Crystal	Space group	Case	Method	Remark	Result
MoRu<sub>4</sub>Co<sub>3</sub>	Cmm2	-	MS-PBEl	-	DOS within ~0.4 eV of E<sub>F</sub> 0.980 states/eV per atom; near-E<sub>F</sub> spin polarization -4.68 %; maximum site-projected spin moment 1.242 Bohr magnetons
LaPdIn<sub>4</sub>	P2<sub>1</sub>/m	Ga<sub>In</sub> (6-fold site), 1/16 substitution	r2SCAN+D3(BJ)	-	DOS within ~0.4 eV of E<sub>F</sub> 0.343 states/eV per atom
CuGe	P63/mmc	neutral Ge vacancy, 32-atom cell	BEEF-vdW	-	DOS within ~0.4 eV of E<sub>F</sub> 0.335 states/eV per atom
Fe<sub>4</sub>Pt<sub>3</sub>Ni<sub>7</sub>	P4/mmm	Mn<sub>Ni</sub> (site 1 of 4), 7.14% Mn-doped	DFT (PBEsol)	-	DOS within ~0.4 eV of E<sub>F</sub> 1.080 states/eV per atom; near-E<sub>F</sub> spin polarization -35.57 %; total magnetization of the cell 34.53 Bohr magnetons; maximum site-projected spin moment 3.216 Bohr magnetons
TiS	P63/mmc	-	rev-vdW-DF2	-	DOS within ~0.4 eV of E<sub>F</sub> 0.644 states/eV per atom
La<sub>2</sub>Cu<sub>2</sub>O<sub>5</sub>	Pbam	Au<sub>Cu</sub>, 1/8 substitution	DFT (r2SCAN)	-	DOS within ~0.4 eV of E<sub>F</sub> 0.233 states/eV per atom
NbAl<sub>8</sub>	C2/m	dopants close together	vdW-DF3-opt1	-	DOS within ~0.4 eV of E<sub>F</sub> 0.474 states/eV per atom
Rh<sub>2</sub>Pd	P-3m1	Au<sub>Pd</sub>, 1/9 substitution	hybrid DFT (HSE06)	-	DOS within ~0.4 eV of E<sub>F</sub> 1.044 states/eV per atom
VTiTaC3	P3m1	neutral O interstitial, 24-atom cell	DFT (LDA)	-	DOS within ~0.4 eV of E<sub>F</sub> 0.328 states/eV per atom
Pd5CuSn2	Pbam	neutral Sn-on-Pd antisite (site 2 of 3), 32-atom cell	DFT (r2SCAN)	-	DOS within ~0.4 eV of E<sub>F</sub> 0.397 states/eV per atom
Ti<sub>4</sub>Ru<sub>2</sub>NiAl<sub>9</sub>	P4mm	Hf<sub>Ti</sub> (site 4 of 4), 1/8 substitution	DFT (r2SCAN)	-	DOS within ~0.4 eV of E<sub>F</sub> 0.618 states/eV per atom
Hf<sub>6</sub>In<sub>5</sub>Sb	Cmmm	Tl<sub>In</sub> (site 2 of 3), 1/15 substitution	hybrid DFT (HSE06)	-	DOS within ~0.4 eV of E<sub>F</sub> 0.462 states/eV per atom
Ba5Ag3	Fmmm	neutral Ag vacancy (site 1 of 3), 32-atom cell	BEEF-vdW	-	DOS within ~0.4 eV of E<sub>F</sub> 1.071 states/eV per atom
HfCuSn	P31m	Au<sub>Cu</sub>, 1/9 substitution	SOGGA	-	DOS within ~0.4 eV of E<sub>F</sub> 0.469 states/eV per atom
Ti<sub>2</sub>VCN<sub>2</sub>	I4mm	-	DFT (PBEsol)	-	DOS within ~0.4 eV of E<sub>F</sub> 0.466 states/eV per atom
TbCoC	P4<sub>2</sub>/mmc	-	hybrid DFT (HSE06)	-	DOS within ~0.4 eV of E<sub>F</sub> 0.222 states/eV per atom; near-E<sub>F</sub> spin polarization 14.30 %; maximum site-projected spin moment 5.944 Bohr magnetons
Ti<sub>3</sub>Sn	Pm-3m	-	HSE12s	-	DOS within ~0.4 eV of E<sub>F</sub> 0.918 states/eV per atom
Zr<sub>2</sub>RuZn<sub>3</sub>	R-3m	Zr<sub>Zn</sub> (q = 0), simulation box of 24 atoms	DFT (r2SCAN)	-	DOS within ~0.4 eV of E<sub>F</sub> 0.788 states/eV per atom
Sc<sub>2</sub>Rh<sub>4</sub>ZnSn	R-3m	Al<sub>Zn</sub>, 1/4 substitution	hybrid DFT (HSE06)	-	DOS within ~0.4 eV of E<sub>F</sub> 0.289 states/eV per atom
PdNiGe	P31m	Sn<sub>Ge</sub> (next to 6 Ni and 3 Pd), 1/9 substitution	MS1	-	DOS within ~0.4 eV of E<sub>F</sub> 0.321 states/eV per atom
Fe<sub>2</sub>Pt<sub>5</sub>Pd<sub>5</sub>	C2/m	-	TM	-	DOS within ~0.4 eV of E<sub>F</sub> 0.942 states/eV per atom; near-E<sub>F</sub> spin polarization -14.14 %; maximum site-projected spin moment 3.290 Bohr magnetons
MoPt<sub>4</sub>	I4/mmm	Ag<sub>Pt</sub> (next to 12 Pt), 2.78% Ag-doped	DFT (r2SCAN)	-	DOS within ~0.4 eV of E<sub>F</sub> 0.916 states/eV per atom
Co<sub>3</sub>Si	Fm-3m	Ge<sub>Si</sub>, 1/8 substitution	hybrid DFT (HSE06)	doubtful: the cell isn't fully relaxed	DOS within ~0.4 eV of E<sub>F</sub> 0.332 states/eV per atom; near-E<sub>F</sub> spin polarization -26.14 %; total magnetization of the cell 36.61 Bohr magnetons; maximum site-projected spin moment 2.290 Bohr magnetons
Pd<sub>12</sub>Ag<sub>3</sub>Ga	P4/mmm	Cu<sub>Ag</sub> (site 1 of 2), 1/6 substitution	DFT (r2SCAN)	-	DOS within ~0.4 eV of E<sub>F</sub> 0.885 states/eV per atom